Formula & Case & Functional & Remark & Result \\
\hline
gas-phase dissociative electron attachment e⁻ + tBuSH → StBu⁻ + H & parent molecule: tert-butanethiol & CCSD(T)//ωB97X-D3(BJ) & not checked against measurements & thermochemical threshold energy at 0 K 1.65 eV \\
polar orthorhombic (Pca21) Hf0.25Zr0.75O2 with uncompensated vacancies on 3.12% of the O sites & stress-free, one quasi-random Zr24Hf8O62 cell, single domain, axis 1 the long one and 3 along the polarization as counted from fluorite & DFT-PBEsol & not checked against measurements & elastic constant C11 365 GPa; elastic constant C22 363 GPa; elastic constant C33 332 GPa; elastic constant C23 119 GPa; elastic constant C13 112 GPa; elastic constant C12 149 GPa \\
NbCl5 adsorbate on the (101) surface of α-cristobalite SiO2 bearing 2.4 Me3SiO– and 2.4 OH groups per nm² & adsorbed without dissociation, 0.61/nm² & RPBE-D3//r2SCAN+rVV10 & not checked against measurements; distant slab atoms move, so it may depend on the cell's size; one of several forms of this termination & adsorption energy (negative if bound) -0.43 eV \\
SrTiO3 perovskite (2 Al_Ti + 1 O vacancy per 8 f.u.) & lowest arrangement found, stress-free, space group Amm2 & HSE06 on r2SCAN+rVV10 geometries & not checked against measurements; its symmetry isn't settled & computed band gap 3.16 eV \\